{"compound": "BaPt5", "space_group": "P6/mmm", "system": "(0001) surface, ending in half a plane of BaPt2 over 3 Pt", "method": "r²SCAN", "surface energy [J/m²]": 1.80}
{"compound": "CaMoSiO5(100) slab", "space_group": "C2/c", "system": "outermost layer O, subsurface O and CaMoSiO", "method": "r2SCAN+U", "surface energy [J/m²]": 1.02}
{"compound": "Rh6GaAl5(021) slab", "space_group": "Cmmm", "system": "outermost layer a half-occupied layer of Ga, subsurface Rh", "method": "r²SCAN", "surface energy [J/m²]": 2.23}
{"compound": "Sc2PdCu", "space_group": "P4/mmm", "system": "(100) surface, ending in half a plane of Sc over PdCu", "method": "r²SCAN", "surface energy [J/m²]": 1.80}
{"compound": "GaAlO3(010) slab", "space_group": "Pna2_1", "system": "outermost layer a half-occupied layer of O, subsurface a half-occupied layer of O, Al, Ga2AlO3, O, O, Ga2AlO3, Al and 2 O", "method": "r²SCAN", "surface energy [J/m²]": 1.68}
{"compound": "TiFePt2", "space_group": "I4/mmm", "system": "(001) surface, ending in half a plane of Pt over TiFe", "method": "r²SCAN", "surface energy [J/m²]": 2.41}
{"compound": "AuAlS2", "space_group": "P63/mmc", "system": "(10-10) surface, ending in AuS2 over 2 Al", "method": "r²SCAN", "surface energy [J/m²]": 0.41}
{"compound": "VRh2Zn(011) slab", "space_group": "Pmmm", "system": "outermost layer 2 Rh, subsurface VZn", "method": "r²SCAN", "surface energy [J/m²]": 2.13}